Calculations on Mn$_3$Co$_3$GaGe in P4mm (-1% uniaxial strain along [001]) with PBEsol yield a net magnetic moment μ of 1.17 μB per atom. Calculations on InB3N2As2 in P3m1 with r2SCAN+rVV10 yield an E$_f$ of 0.65 eV per atom. With rVV10, we obtain for Ge2VAsS5 in P3m1 (on the lattice of Ge2VSbS5) a maximum site-projected spin moment of 1.797 μB. Calculations on Cd$_6$S$_2$SeTe$_3$ in Cm (+2% biaxial strain in the (001) plane, other dimensions held) with HSE06@PBE yield a theoretical smallest direct gap of 1.283 eV. With r2SCAN, we obtain for GaB$_5$P$_3$As$_3$ in P3m1 (+0.5% uniaxial strain along [0001]) a DOS near E$_F$ (about ±0.4 eV) of 0.144 states/eV per atom. With LDA, we obtain for B$_2$NAs in Cmm2 (on the lattice of B2NP) a DOS near E$_F$ (about ±0.2 eV) of 0.037 states/eV per atom. With PBE, we obtain for ordered In$_{0.5}$Ga$_{0.5}$N in P3m1 (+3% biaxial strain in the (11-20) plane) a (11$\bar{2}$0) out-of-plane strain of -1.910 %. Calculations on MgZnNI in R3m (at 4 GPa) with PBE+D3(BJ) yield a volume per atom of 15.9 Å^3/atom.